Simulation summary

Q: What does HISS give for a complex of one oxygen vacancy and 2 hydrogen atoms near the interface of orthorhombic-phase Hf0.5Zr0.5O2(100) on amorphous SiO2 (5.7 Å into the amorphous SiO2 from interface 1) (remark: one site in one model; the passivant doesn't stay bonded at the defect; includes a wider rearrangement of the stack; the same calculation in HSE06 missed its lab check)?
A: The transition level above valence band of orthorhombic Hf0.5Zr0.5O2 (+4/+2) is 1.16 eV.

Task: estimate the TASK result for an O vacancy plus H close to the interface between orthorhombic-phase Hf0.5Zr0.5O2(100) and amorphous Al2O3 (0.0 Å into the amorphous Al2O3 from interface 1) (remark: one site in one model; a metastable level in HSE06; the same calculation in HSE06 missed its lab check).
Answer: transition level above valence band of orthorhombic Hf0.5Zr0.5O2 (+1/0) 4.81 eV and transition level above valence band of orthorhombic Hf0.5Zr0.5O2 (0/-1) 4.57 eV